Q: What does transition-state theory on r2SCAN+rVV10 with PBEsol's prefactor give for a single Cr adatom at a B step (with a triangular microfacet) of Pt(111) (remark: this method missed its lab check on barriers; the slab's magnetism may be an artefact)?
A: The rate per path of descending the step by a hop (25 °C) is 1300 s⁻¹, the rate per path of descending the step by a hop (100 °C) is 93000 s⁻¹, the rate per path of descending the step by a hop (250 °C) is 1.3e+07 s⁻¹ and the rate per path of descending the step by a hop (400 °C) is 1.9e+08 s⁻¹.